First-principles data

B2GP-PLYP-D3(BJ)//ωB97X-D3(BJ) gives the gas-phase dissociative ionization e⁻ + IrCp(CO)(N2) → IrCp(N2)⁺ + CO + 2 e⁻ (remark: not checked against measurements) a thermochemical threshold at 0 K of 9.71 eV.

scalar-relativistic PBE0 gives an isolated system of one neutral vanadium atom and one neutral thallium atom (lowest electronic state found, head-on collision, vs. center-of-mass energy) (remark: not checked against measurements; lacks spin-orbit coupling, which matters here) a distance of closest approach at 1 eV of 2.099 Å, a distance of closest approach at 3 eV of 1.956 Å, a distance of closest approach at 10 eV of 1.718 Å, a distance of closest approach at 30 eV of 1.449 Å and a distance of closest approach at 100 eV of 1.144 Å.

harmonic transition-state theory on r2SCAN+rVV10//rev-vdW-DF2 predicts that the reaction Mo(NH2)(CO)2* → Mo(CO)2* + NH2* on Mo/N-terminated β-Mo2N(001) (remark: the same calculation in rev-vdW-DF2 missed its lab check on barriers; the surface itself rearranges) has a log10 of the rate constant of the forward reaction in s⁻¹ at 200 °C of -3.3, a log10 of the rate constant of the forward reaction in s⁻¹ at 300 °C of -0.5, a log10 of the rate constant of the forward reaction in s⁻¹ at 400 °C of 1.4 and a log10 kb (s⁻¹ per site, unit coverages) at 300 °C of 3.1.

r2SCAN-D4//ωB97X-D3(BJ) gives electron-impact cracking of CrOBr2 gas to CrOBr⁺ + Br + 2e⁻ (remark: not checked against measurements; a ground state's spin is unsure) a thermochemical threshold at 0 K of 12.27 eV.

r2SCAN on HSE06 geometries predicts that the S_{Si}–V_{Si} pair in Si (charge +1, spin 1/2, about Cs symmetry, nucleus: Si with 4 Si at 2.35 to 2.36 Å, 3.81 Å from the atom with the most spin) (remark: the isotropic part lacks core polarization) has a ²⁹Si a_iso of -27.8 MHz and an axial spin-dipolar term b of the ²⁹Si A-tensor (A∥ = a_iso + 2b) of -4.80 MHz.

ωB97M-V//ωB97X-D3(BJ) gives gaseous Re(O)H⁺ (cation of: hydridooxorhenium) (remark: a ground state's spin is unsure) a ground-state spin multiplicity (2S + 1) of 2.

scalar-relativistic PBE0 predicts that an isolated system of one neutral cadmium atom and one neutral xenon atom (lowest-energy electronic solution found, vs. two non-interacting atoms) (remark: not checked against measurements) has an energy relative to the separated atoms at R = 0.35 Å of 9449.3 eV, an energy relative to the separated atoms at R = 0.4 Å of 6593.9 eV, an energy relative to the separated atoms at R = 0.45 Å of 4783.9 eV, an energy relative to the separated atoms at R = 0.5 Å of 3547.2 eV, an energy relative to the separated atoms at R = 0.6 Å of 2007.9 eV and an energy relative to the separated atoms at R = 0.7 Å of 1176.8 eV.

r2SCAN gives Si:ZrO2, tetragonal P42/nmc, 3.12% cation-site substitution with 1.56% O-site vacancies that are not charge-compensated (cell and ions relaxed to zero stress, single Zr31SiO63 SQS cell) (remark: the same calculation in r2SCAN+rVV10 missed its lab check) a mean strain-clamped static permittivity, electronic plus ionic of 46.6, a lowest principal clamped static permittivity ε^S of 20.1, an ε2^S (static, ε1^S ≤ ε2^S ≤ ε3^S, principal values) of 57.1 and a highest principal static relative permittivity at constant strain of 62.6.